Calculated properties

1. Mo1 Ta8 [#139], neutral point defect C$_{i}$, 27-atom cell, from the pure elements: OFR2 (remark: doubtful: it includes the strain energy of another functional's geometry) E$_f$ -1.02 eV
2. Co1 Ge2 Ru1 Y1(100) [#119], 4.0 Å film: r²SCAN (remark: doubtful) maximum atom-resolved spin moment 1.462 Bohr magnetons